Computed values

* lanthanum tin selenide La5Sn2Se2 (Cmce): r²SCAN+rVV10 La 5d orbital occupancy per atom 2.2, occupied La 5d band centre relative to EF -2.05 eV, La 4f orbital occupancy per atom 0.1, occupied La 4f band centre relative to EF -1.81 eV, Sn 5s orbital occupancy per atom 1.3, occupied Sn 5s band centre relative to EF -7.28 eV
* CaLaRh2 intermetallic (Fm-3m): r2SCAN meta-GGA average Bader volume of Ca 12.7 Å3, average Bader volume of La 20.6 Å3, average Bader volume of Rh 25.7 Å3
* ScCr2Ga4 intermetallic (I4/mmm): r2SCAN meta-GGA mean atoms-in-molecules (AIM) charge on Sc 1.46 e, mean atoms-in-molecules (AIM) charge on Cr 0.45 e, mean atoms-in-molecules (AIM) charge on Ga -0.59 e
* Mg5InAl2 intermetallic (I4/mcm): r2SCAN meta-GGA In 5s orbital occupancy per atom 1.7, occupied In 5s band centre relative to EF -5.74 eV, In 5p orbital occupancy per atom 3.5, occupied In 5p band centre relative to EF -2.38 eV, Al 3p orbital occupancy per atom 3.2, occupied Al 3p band centre relative to EF -2.67 eV
* ZrPt3Zn2 (P-3m1): r2SCAN meta-GGA Zr 4d orbital occupancy per atom 3.0, occupied Zr 4d band centre relative to EF -3.31 eV, Pt 5d orbital occupancy per atom 9.2, occupied Pt 5d band centre relative to EF -3.62 eV, Zn 3d orbital occupancy per atom 10, occupied Zn 3d band centre relative to EF -7.50 eV
* Y2VO4(AsO4) (I-4m2): r2SCAN meta-GGA n-type DOS effective mass 2.3 m_0, 300 K effective density of conduction-band states NC 8.8e+19 cm⁻³, E_CB2 − E_CB1 0.22 eV, mh 3.9 m_0, density of states effective mass of holes 5.7 m_0, NV (300 K) 3.4e+20 cm⁻³
* Pd3PtGa intermetallic (Pnma): r2SCAN meta-GGA ρλ along the worst axis 17.9 ×10⁻¹⁶ Ω m²
* La4BiAs2P (P2/m): r²SCAN+rVV10 occupied Bi 6p band centre relative to EF -1.46 eV, As 4s orbital occupancy per atom 1.5, occupied As 4s band centre relative to EF -9.68 eV, As 4p orbital occupancy per atom 3.9, occupied As 4p band centre relative to EF -1.75 eV, P 3p orbital occupancy per atom 4.0
* bismuth nickel oxide BiNiO4 (I41md): r²SCAN+U in-plane electron effective mass m*ab 0.52 m_0, effective mass of electrons along the crystallographic c axis 0.47 m_0
* Cs2SeOF4 (Cmcm): r2SCAN meta-GGA n-type DOS effective mass 3.6 m_0, 300 K effective density of conduction-band states NC 1.7e+20 cm⁻³, E_CB2 − E_CB1 0.00 eV, mh 21 m_0, density of states effective mass of holes 20 m_0, NV (300 K) 2.3e+21 cm⁻³
* Gd2CI2 (P-3m1): r²SCAN+rVV10 energy offset ΔE to the next same-spin valence band 0.00 eV
* HfZrTiNi4As4 (Pm): r2SCAN meta-GGA Ni 3d orbital occupancy per atom 8.9, occupied Ni 3d band centre relative to EF -2.33 eV, As 4s orbital occupancy per atom 1.5, occupied As 4s band centre relative to EF -12.33 eV, As 4p orbital occupancy per atom 3.8, occupied As 4p band centre relative to EF -4.53 eV